bilayer of GaSe-type Ga2SeTe (Se-Ga-Ga-Te from the bottom) sliding from AbbA BccB to AbbA CaaC stacking, site letters run upward through the stack, cations lowercase and anions uppercase by r2SCAN+rVV10 (remark: not checked against measurements; the shear stress is rough) -> peak interlayer shear stress (out of AbbA BccB stacking) 291 MPa